Calculated properties

When rock-salt SbY is calculated with r²SCAN+rVV10, the density of states within about 0.2 eV of the Fermi level is 0.114 states/eV per atom. We ran HSE06 on the magnesium mercury zinc sulfide MgHgZn2S4 (R3m, No. 160) and found that its calculated widest gap near the Fermi level is 2.029 eV and its calculated gap between filled and empty levels is 2.029 eV. We ran r2SCAN on the (101) face of ruthenium iridium silicide Ru2IrSi3 (P4/mmm, No. 123) (5.6 Å slab) and found that its surface energy is 1.86 J/m2. When a neutral V-on-Mn antisite in V4W3Mn (P4/mmm) (32-atom cell, from the pure elements) is calculated with PET-OMat-S (machine-learned potential), the defect formation energy is 0.27 eV.